Calculated properties

rhombohedral BiAlO$_{3}$, Ar interstitial defect
functional: r2SCAN, against HSE06's band edges
defect donor level below the conduction band edge: 2.06 eV
acceptor ionisation energy (E$_{A}$ − E$_{V}$): 3.91 eV
deepest defect level measured from the nearest band edge: 2.06 eV

Sc$_{2}$WAl$_{3}$ [R$\bar{3}$m]
functional: r²SCAN
modulus of rigidity (G): 83 GPa
tensile modulus: 201 GPa

ScTiW$_{2}$ [P4/nmm], (001)-oriented surface
functional: r²SCAN
work function Φ: 3.57 eV

TmNb3MoS8 [Cmcm], (001) surface
functional: RPBE
oxygen adsorption energy calculated with the RPBE functional: 0.07 eV
CO adsorption energy (RPBE): -0.68 eV
energy of adsorption of O minus that of CO using the Hammer–Hansen–Nørskov revised PBE (RPBE) functional: 0.75 eV

LiPd$_{3}$O$_{4}$ [Pmmm]
functional: r²SCAN
mass per unit volume: 6.95 g/cm³
energy above the convex hull of competing phases: 28 meV/atom
cohesive energy per atom: 4.07 eV atom⁻¹
N(E$_{F}$): 0.24 per eV per atom

Pd$_{2}$ZnSi [P2$_{1}$]
functional: r²SCAN
ΔE$_{f}$: -0.53 eV atom⁻¹

Cd$_{2}$Be$_{5}$Te$_{7}$ [I$\bar{4}$m2]
functional: r2SCAN+rVV10
modulus of rigidity (G): 28 GPa
tensile modulus: 71 GPa

Y3SiC [Cmcm]
functional: r²SCAN
bulk modulus B$_{0}$: 85 GPa

tellurium pentoxide [P2$_{1}$]
functional: r²SCAN
ΔE$_{f}$: -1.03 eV atom⁻¹

SrAgVO$_{4}$ [P2$_{1}$/c]
functional: the study of doping limits (r2SCAN, against HSE06's band edges)
depth of the n-type pinning level below the bottom of the conduction band: 2.09 eV

Gd$_{4}$Si$_{3}$ [I$\bar{4}$3d]
functional: r2SCAN+rVV10
remark: the magnetic order is undecided
largest site-resolved magnetic moment: 7.10 μB
magnetization: 0.00 T
abs(P(E$_{F}$)): 0.00 %
energetic preference for ferromagnetism over the lowest-lying alternative ordering: -15.6 meV per magnetic atom

CoCr$_{3}$Cl$_{12}$ [C2/m]
functional: r2SCAN+U+rVV10
remark: the magnetic order is undecided
magnetic moment: 0.56 Bohr magnetons per atom